{"compound": "Cu4Pd8Y", "space_group": "#12", "system": "neutral Cu monovacancy, cell size N_atoms = 26", "method": "PBEsol", "electronic density of states near the Fermi level (within about 0.4 eV) [states/eV per atom]": 0.926}